We ran rVV10 on a 2D sheet of SnPb5O6 (Pm, monoclinic) (1 monolayer) and found that its cleaving energy is 0.5 J m-2. When a ZnCdSeTe(11-20) slab (P3m1, trigonal) (t_film = 8.7 Å) is calculated with PBE+D3(BJ), the calculated VBM–CBM gap is 1.5 eV.